DFT results

compound  system  theory  remark  isotropic ¹³⁹La hyperfine coupling a [MHz]  axial ¹³⁹La hyperfine coupling b (A∥ = a + 2b) [MHz]
hexagonal La₂O₃  complex formed by a H interstitial defect and substitutional Sr on the La site, charge -1, spin 1/2, about Cs symmetry, nucleus: La with 7 O at 2.32 to 2.81 Å, 4.76 Å from the atom with the most spin  DD-PBE0 on HSE06 geometries  this charge is never the stable one; the isotropic part lacks core polarization  23.3  3.56